Simulation summary

[r2SCAN, with a core hole] hexagonal intermetallic TmIrSn (P-62m): average Ir 4f7/2 binding energy (core-hole method) = 59.56 eV, largest Ir 4f7/2 core-level shift between any two sites = 0.38 eV
[r2SCAN, with a core hole] La3RuIr2Sn3 (P-62m), element: Ir: average Ir 4f7/2 binding energy (core-hole method) = 59.32 eV, largest Ir 4f7/2 core-level shift between any two sites = 0.00 eV